Experiment gives Zr3Si (Ti3P type, P42/n) a band gap of 0 eV (a metal, no gap). We ran vdW-DF-cx on Zr3Si (I4/mmm) and found that its calculated energy band gap is 0.00 eV.